First-principles data

OFR2 gives CuAuPt₄Co₂ (space group #99) a N(E) within ~0.2 eV of E_F of 0.826 states/eV per atom, a spin polarization near E_F of -46.48 % and a largest atomic spin magnetic moment of 1.982 Bohr magnetons.
PBEsol+SOC predicts that Fe₂CuSi (space group #225) has a calculated energy band gap of 0.00 eV.
SevenNet-0 (machine-learned potential) predicts that Heusler SnCuNi₂ has an E_f of -0.15 eV atom⁻¹.
optB88-vdW gives PbAl₂GaLa₂ (space group #187) (on the lattice of La2GaAl2Ge) a N(E) within ~0.2 eV of E_F of 0.422 states/eV per atom.
SevenNet-0+D3(BJ) (machine-learned potential) predicts that C₅H₇Br₂N₅ (space group #62) (remark: without LO-TO splitting) has a highest optical phonon frequency at Γ of 3209 cm-1.
HSE06 gives Nb₂ZrSi₂C₅ (space group #156) a N(E) within ~0.2 eV of E_F of 0.264 states/eV per atom.
rVV10 gives V5CrFe4 (space group P4/mmm) (remark: doubtful) a lowest zone-center optical phonon frequency (negative if imaginary) of 72.07 cm-1.
r2SCAN+D3(BJ) predicts that Li2HgSiS2Se2 (space group Fmm2) (remark: doubtful) has a reciprocal of the direction-averaged inverse hole effective mass of 1.014 m0.